{"compound": "Nb2AlMo", "space_group": "#225", "method": "SevenNet-l3i5 (machine-learned potential)", "longitudinal sound speed in the polycrystalline material [km s⁻¹]": 5.207, "aggregate shear-wave velocity V_S [km s⁻¹]": 1.282, "θ_D from elastic constants [K]": 170.2}
{"compound": "Re3Si", "space_group": "#223", "method": "HISS", "atomic volume [A^3/atom]": 13.9}
{"compound": "Pt5NiCu4", "space_group": "P4/mmm", "method": "DFT (r2SCAN)", "magnetic moment [Bohr magnetons per atom]": 0.20}
{"compound": "ZrTa2Al4", "space_group": "#139", "method": "DFT (r2SCAN)", "reflectance at 589 nm [%]": 51.91, "index of refraction at 589 nm": 3.468, "index of refraction at 193 nm": 1.946, "extinction coefficient κ (λ = 193 nm)": 2.657}
{"compound": "Mg2Gd3In", "space_group": "#65", "method": "DFT-PBEsol", "formation energy [eV atom⁻¹]": -0.26}
{"compound": "PuZn2", "space_group": "P6/mmm", "method": "DFT-PBEsol", "ρ [g/cc]": 11.76, "average distance from each atom to its closest neighbor [Å]": 2.732, "lattice parameter a [Å]": 4.649, "lattice constant c [Å]": 2.828, "average of the 3 shortest interatomic distances from the Zn site [Å]": 2.684, "experiment": "PuZn2 (Cu2Mg type, Fd-3m): density 10.54 g/cm³ (X-ray density)"}
{"compound": "WCu5", "space_group": "#189", "method": "PET-OMat-S (machine-learned potential)", "bulk modulus K [GPa]": 159}
{"compound": "body-centered cubic Mo", "method": "r²SCAN-L", "DOS near E_F (about ±0.2 eV) [states/eV per atom]": 0.627, "⟨v_F⟩ [10⁵ m/s]": 7.764}